Calculated properties

According to RPBE//r2SCAN+rVV10, the removal of one surface atom as H2O(g) on rearranged bare β-Ga<sub>2</sub>O<sub>3</sub>(010) after HCl adsorption to a coverage of 15.3 nm⁻² (1.37 nm² surface cell) (remark: not checked against measurements; a rebuilt layer, which a real surface needn't reach; an upper bound) has an E<sub>rem</sub>, lowest value among the sites found, any ligands sourced from the surface of 0.08 eV.
At the HSE06 on r2SCAN geometries level, an O atom (bonded to 2 In and 1 Ga; to 2 In and 2 Ga without the defect; 3.25 Å from the defect) at an O vacancy holding two H (charge +2; as one H on metal and a hydroxyl; the missing O was bonded to 1 In and 2 Ga; nearest metals Ga at 1.7 Å, Ga at 2.2 Å, In at 2.4 Å, In at 3.2 Å and Ga at 3.4 Å) in amorphous In-Ga-O with In:Ga = 3:1 (remark: such values missed their lab check; a learned potential made the glass; includes a lasting rearrangement of the glass) shows a C_Q(¹⁷O) of 4.72 MHz.
At the ωB97X-D3(BJ) level, gaseous YCl2(OMe) (name: dichloro(methoxo)yttrium) shows an E<sub>ZPE</sub> of 1.180 eV, a lowest harmonic wavenumber ν̃_min of 10 cm-1 and a highest harmonic frequency ω<sub>max</sub> of 3099 cm-1.
According to B2GP-PLYP-D3(BJ)//ωB97X-D3(BJ), the gas-phase dissociative electron attachment e⁻ + AlH(OEt) → Al(OEt) + H⁻ (remark: not checked against measurements) has a thermodynamic threshold energy at 0 K of 0.91 eV.
According to CCSD(T)//ωB97X-D3(BJ), the gas-phase dissociative electron attachment e⁻ + Bi(OH) → Bi + OH⁻ (remark: not checked against measurements) has a thermodynamic threshold energy at 0 K of 0.89 eV.
According to rev-vdW-DF2, solid C5H10Si (SMILES C#C[Si](C)(C)C) (molecular solid, SG P21, 6 f.u./primitive cell) has an average Si–C bond length of 1.870 angstrom, a shortest intermolecular carbon–hydrogen contact distance of 2.67 angstrom, a closest approach of hydrogen atoms in different molecules of 2.27 angstrom and a closest approach of carbon atoms in different molecules of 3.60 angstrom.
According to RPBE on rescaled rev-vdW-DF2 geometries, In-substituted Pt(111) (one host atom replaced in the top layer) (remark: the same calculation in rev-vdW-DF2 missed its lab check on pure metals) has a substitution energy of In for Pt (In referenced to gas-phase InH<sub>3</sub> minus 3/2 H<sub>2</sub>, Pt to solid Pt) of -3.59 eV and a seg. energy (ref. like site at depth 4.6 Å, negative favors this site) of -0.59 eV.
According to transition-state theory on rev-vdW-DF2//r2SCAN+rVV10, the etch step (*O)3SnF + HCl(g) → (*O)2SnClF···*OH (HCl adding across the Sn-O back bond; Sn in place of the reacting Si atom) on low-cristobalite SiO<sub>2</sub>(101) carrying 4.9 single silanol (≡Si–OH) sites per nm² (1.63 nm² surface cell) (remark: r2SCAN+rVV10 missed its lab check on barriers) has a log10(r/s⁻¹) for barrier crossing per vacant site from the gas at 1 Torr and 250 °C of 4.6, a log10(r/s⁻¹) for barrier crossing per vacant site from the gas at 1 Torr and 600 °C of 3.8, a base-10 logarithm of the first-order rate constant in s⁻¹ for reaction of the adsorbed reactant at 25 °C of 8.7, a base-10 logarithm of the first-order rate constant in s⁻¹ for reaction of the adsorbed reactant at 250 °C of 10.2 and a base-10 logarithm of the first-order rate constant in s⁻¹ for reaction of the adsorbed reactant at 600 °C of 11.0.
At the TASK on r2SCAN geometries level, the 3C polytype of SiC (F-43m) in which tin substitutes for 1.56% of the carbon atoms (7.6×10²⁰ dopants per cm³) (neutral dopants in a periodic supercell, undoped r2SCAN lattice parameters, without SOC) (remark: not checked against measurements) shows a VBM energy of the doped crystal relative to the pristine VBM, after alignment at the host cores of -0.138 eV, an unfolded weight at the valence band edge E<sub>v</sub> of 83 %, a Sn-projected weight of the valence-band edge of 1.5 %, a change in CBM energy due to doping, with the host atom cores as reference of -0.027 eV, a band-unfolding weight of the CBM state of 97 % and a Sn-projected weight of the conduction-band edge of 1.9 %.
According to rev-vdW-DF2, the reaction Ti(N(CH3)2)2Cl2* → Ti(CH3NCH2)(N(CH3)2)Cl2* + H* on Si-terminated C54-TiSi2(111) (remark: this method missed its lab check; the barrier may be too low, as DFT didn't follow the whole path) has an E<sub>TS</sub> − E<sub>IS</sub>, with the adsorbed reactant as initial state of 1.23 eV and an apparent activation barrier, referenced to the gas-phase reactant of -0.50 eV.
At the DFT (r2SCAN) level, a vacancy on B's site in zinc-blende BP (F-43m) (charge -3) (remark: a lower structure may have been missed; this charge state may not be the stable one) shows a distance of the 4 nearest-neighbour P atoms from the vacant lattice site of 1.91 angstrom.
At the DFT (r2SCAN) level, vacant O site near the boundary between non-crystalline HfO<sub>2</sub> and non-crystalline InGaZnO<sub>4</sub> (d = 0.7 Å from interface 2 into a-HfO<sub>2</sub>, first shell 2 Hf / 1 Zn, E<sub>F</sub> = E<sub>V</sub> (a-InGaZnO<sub>4</sub>), μ ref. O<sub>2</sub> molecule) (remark: one site in one model; a lower structure may be missing; not checked against measurements) shows a formation energy for a defect charge of +2 of -0.44 eV.